Calculated properties

According to r2SCAN meta-GGA, Cl on O's site next to Si on Al's site in alpha-Al2O3 in R-3c has a metastable transition level above valence band (+2/+1) of 5.65 eV and a metastable transition level above valence band (+1/0) of 4.99 eV.